Simulation summary

third transition state in the aqueous cleavage of the Si-Ge bond of SiH(GeH3)(OH)-GeH3 (a cluster model of SiGe) by F⁻, 3 further explicit waters, etchant at 1 mol/L, associative path; at this point: H transfer by B3LYP-D4/C-PCM => silicon–germanium separation along the bond to the leaving group 4.127 Å, absolute value of the imaginary frequency 1177 cm^-1
gas-phase negative ion formation via e⁻ + HfF(NH<sub>2</sub>) → Hf(NH<sub>2</sub>) + F⁻ by ωB97M-V//ωB97X-D3(BJ) (remark: not checked against measurements; the spin-orbit correction may lower a closed shell slightly too much) => thermodynamic threshold (T = 0 K) 3.51 eV
4H-SiC, Ba replacing Si, 4H polytype, quasicubic silicon site, -2 charge state by PBEsol (partly with r2SCAN force constants) + T-matrix (remark: not checked against measurements; the defect's scattering is probably a little low; a weak resonance can come from the cell's size; from a small supercell, whose images affect the defect strongly) => phonon-scattering resonance frequency f<sub>res</sub> 2.8 THz
T-phase (P42/nmc) HfO<sub>2</sub> (110) film with 6 layers of metal ions and vacuum on both sides, H<sub>2</sub>O adsorbed on both surfaces at 2 per 26 Å² each, indexed to lattice parameters 3.6, 3.6 and 5.2 Å by r2SCAN+rVV10 (remark: not checked against measurements; it may have no barrier to the lower form; only metastable) => surface stress along the 5.04 Å cell edge (tensile positive) -1.01 N/m, τ<sub>⊥</sub> (surface stress normal to the 5.04 Å cell edge, tension positive) 0.17 N/m, shear surface stress along the 5.04 Å cell edge (absolute value) 0.01 N/m
Al(C<sub>2</sub>H<sub>5</sub>)<sub>3</sub>F adsorbate on Al-terminated γ-TiAl (110) by rev-vdW-DF2 (remark: this method missed its lab check) => ΔE<sub>form</sub> (ref. Al(s), CH<sub>4</sub>(g), HF(g), H<sub>2</sub>(g)) 1.49 eV
organosilicate glass (SiCOH) with CH3/Si = 2/3 (Si<sub>27</sub>C<sub>18</sub>O<sub>45</sub>H<sub>54</sub> model), reaction Si-CH3 + CH3OH → Si-OCH3 + CH4 of one molecule with one Si-CH3 bond, scissile bond of 1.83 Å chosen to give a low-energy transition structure, attacked Si center bearing 3 O and 1 C, departing C bearing 3 H and 1 Si, angled 111°, 111° and 111° from that bond by transition-state theory on r2SCAN+rVV10 (remark: not checked against measurements; the glass is a bond-switching model; may be several orders of magnitude too high; no tunnelling or back reaction) => log10 of the rate constant in s⁻¹ from the pre-reaction complex at 25 °C -20.7, lg r at 25 °C (reaction frequency r per bond in s⁻¹, gas uptake equilibrated at 1 bar) -20.9
amorphous Al2O3 with 7.2 OH per nm², reaction O-H* + MoCl5 → O-MoCl4* + HCl at a full inhibitor layer of benzenethiol (bound by PhSH + OH* → C6H5S* + H2O; 2.7 per nm²), less one molecule per cell,, 1.11 nm² cell, gas at 10 Pa by transition-state theory on r2SCAN+rVV10 (remark: not checked against measurements; one patch of a glass that a learned potential made; the slab has a lower form; with estimated vibrations) => log10 of net reaction events per site per second at 250 °C, disregarding competing reactions -0.5, log10 of net reaction events per site per second at 400 °C, disregarding competing reactions -0.6, log10 of net reaction events per site per second at 550 °C, disregarding competing reactions -0.9
otherwise H-terminated Al<sub>0.25</sub>Ga<sub>0.75</sub>N(0001), reaction NH2* + H* → NH3(g) (recombinative desorption) at two neighbouring top atoms (Ga-NH2 and Ga-H), three out of four top-layer atoms carry H, 1.04 nm² simulation cell by r2SCAN+rVV10 (remark: one random arrangement of the alloy; the surface rearranged as it relaxed) => zero-point correction to the activation barrier -0.09 eV, ZPE contribution to the reaction energy, taken to the separated products -0.04 eV
Mo2N [I41/amd], dissolved Si, rich limits set by the pure elements or spontaneous vacancies, ignoring other compounds by r2SCAN (remark: not checked against measurements; the host's order may not be its lowest; the perfect host can distort, which makes this less sure; a lower, rearranged form of the interstitial may be missing; a lower, disordered structure isn't counted; this route is in doubt) => activation energy for interstitial diffusion at equilibrium under Mo-rich conditions, referenced to the most stable site 4.79 eV, activation energy for interstitial diffusion at equilibrium under N-rich conditions, referenced to the most stable site 4.82 eV
Al5W [P6322] by PBEsol (remark: not checked against measurements) => (ρ₀λ)_a, constant mean free path 22.7 ×10⁻¹⁶ Ω m², (ρ₀λ)_c, constant mean free path 30.0 ×10⁻¹⁶ Ω m², orientation-averaged ρ₀λ figure of merit in the constant-mean-free-path approximation 24.7 ×10⁻¹⁶ Ω m²
CuAl2 [I4/mcm], free-standing 3.11 nm thick (110) film, 29 atomic layers, both faces Al-terminated and cut 1.35 Å above the next Al layer by r2SCAN => DOS at E<sub>F</sub> 0.340 states/(eV atom)
Ti–N bond cleavage in Ti(OH)<sub>3</sub>-NH<sub>2</sub> (a cluster model of an oxidized titanium nitride surface) by HF<sub>2</sub>⁻ in aqueous solution, 3 extra explicit H2O, [etchant] = 1 M, incoming ligand coordinates to the metal first by ωB97M-V/C-PCM//B3LYP-D4 (remark: this method missed its lab check; includes the metal's uptake of water; the metal may hold too few waters) => free energy of the pre-reaction complex with respect to the isolated reactants at 25 °C 5.7 kJ mol⁻¹, free energy of the Ti–F bond-forming transition state TS1 relative to the isolated reactants at 25 °C 2.7 kJ mol⁻¹, free energy of intermediate 1 (bond not yet cleaved, new ligand other than water bound to the metal) at 25 °C with respect to the separated reactants -36.5 kJ mol⁻¹, Gibbs free energy of TS2 (Ti–F bond formation) relative to the separated reactants at 25 °C -19.3 kJ mol⁻¹, free energy of intermediate 2, with the bond unbroken and a new non-aqua ligand on the metal centre, relative to the isolated reactants at 25 °C -68.8 kJ mol⁻¹, Gibbs free energy change from the isolated reactants to transition state 3 (titanium–nitrogen bond scission) at 25 °C -52.7 kJ mol⁻¹